Calculated properties

Q: What does r2SCAN give for a recoiling Sb atom in GaSb in F-43m (bonded to 4 Ga, 144-atom cell at 0 K, kicked along [-0.2 -1 -0.57], 29° from pointing at a bonded neighbour, on a line that passes 1.3 Å from the Ga atom 2.3 Å ahead, one trajectory after a recoil of 14.3 eV) (remark: not checked against measurements)?
A: The stored energy E_stored of the displacement damage after structural relaxation is 4.07 eV.

Q: What does r2SCAN give for a recoiling As atom in AlAs in F-43m (bonded to 4 Al, 144-atom cell at 0 K, kicked along [0.32 -0.48 1], 26° from pointing at a bonded neighbour, on a line that passes 1.1 Å from the Al atom 2.2 Å ahead, one trajectory after a recoil of 18.8 eV) (remark: not checked against measurements)?
A: The stored energy E_stored of the displacement damage after structural relaxation is 5.43 eV.

Task: estimate the HSE06 on r²SCAN geometries result for a recoiling B atom in BN in F-43m (bonded to 4 N, 184-atom cell at 0 K, kicked along [0.34 0.92 -1], 49° from pointing at a bonded neighbour, on a line that passes 0.6 Å from the B atom 2.5 Å ahead, one trajectory after a recoil of 74 eV) (remark: not checked against measurements).
Answer: stored energy E_stored of the displacement damage after structural relaxation 14.42 eV

Q: What does r²SCAN molecular dynamics give for the C recoil in silicon carbide (SiC) in #186 (4H stacking, 192-atom box at 0 K, recoil from one of the crystallographically distinct sites, bound to 4 silicon atoms, knock-on direction tilted about 3° from [0001] and 68° from aiming at a bonded neighbour, with the Si atom 3.1 Å ahead lying 0.2 Å off the recoil line) (remark: not checked against measurements)?
A: The excess energy of the relaxed damaged cell over the undamaged cell following a recoil of 97.2 eV is 17.89 eV and the excess energy of the relaxed damaged cell over the undamaged cell following a recoil of 106 eV is 23.83 eV.